Calculated properties

Calculations on Heusler MnCo2Si (+1% biaxial strain in (001), no Poisson relaxation) with PBEsol yield a net magnetization of 1.25 μB/atom. In experiments on unstrained MnCo2Si (full-Heusler, Fm-3m), the saturation moment per atom is 1.27 μB (bulk). With r2SCAN, we obtain for Ag2CuSbTe4 (I-42m) (+1% uniaxial strain along [100]) an atomic volume of 31.4 Å^3/atom. Calculations on CsLiTeCl6 (P312) with LDA yield an atomic volume of 30.3 Å^3/atom. With PBEsol, we obtain for RuNi2Ga3 (P4/mmm) a bulk modulus B of 190 GPa. Calculations on CsICl2 (P63/mmc) (on the lattice of RbICl2) with PBEsol yield an average ε_∞ of 2.704, an orientationally averaged refractive index in the long-wavelength limit of 1.644 and an optical anisotropy Δn (n_e − n_o) of 0.419. As measured, unstrained CsICl2 (R-3m) has a refractive index of 1.611 (at 589 nm, in the basal plane). Calculations on Hf2NiAl3 (R-3m) with LDA (VWN) yield a density of states within about 0.2 eV of the Fermi energy of 0.902 states/eV per atom. Calculations on Ba2H3Cl (P-3m1) with LDA yield a total (electronic + ionic) dielectric constant of 10.9. With r2SCAN, we obtain for Sc4AsN3 (Pm-3m) an atomic volume of 13.9 Å^3/atom.